Computed values

Pb4Cd2Se5Te (P-3m1) by PET-OMat-S (machine-learned potential) → formation enthalpy -0.50 eV per atom
Sc₃PtCu₂Al₃ (P-62m, #189) by r2SCAN → formation enthalpy -0.72 eV per atom
MgNi₄Ga₃ (R-3m, #166) by r2SCAN → formation enthalpy -0.37 eV per atom
Ni₂Ag₃ (I4/mmm, #139) by HSE06 (remark: doubtful: the cell isn't fully relaxed) → formation enthalpy 0.07 eV per atom
NaZn₂AlSe₄ (I-42m, #121) by vdW-DF → formation enthalpy -0.98 eV per atom
Al5PAs4 (Imm2) by MACE-MPA-0 (machine-learned potential) → formation enthalpy -0.51 eV per atom
Ni2CoAl4 (R-3m) by PBEsol → formation enthalpy -0.22 eV per atom
SnGe₄O₅ (C2/m, #12) by PBEsol → formation enthalpy -1.08 eV per atom
SnSiAs₂ (I-42d, #122) by PET-OMAD-S (machine-learned potential) → formation enthalpy 0.11 eV per atom
NbCo₂Pt (Fm-3m, #225) by LAK → formation enthalpy -0.25 eV per atom
La₆BiSbO₆ (Cm, #8) by HSE06 → formation enthalpy -2.99 eV per atom
Ca2NdRuO6 (Fm-3m) by SevenNet-l3i5 (machine-learned potential) → formation enthalpy -2.13 eV per atom